MnNb2O6 (Pbcn) | B3LYP | calculated least direct gap 4.07 eV
magnesite (magnesium carbonate) | r2SCANh | calculated least direct gap 7.47 eV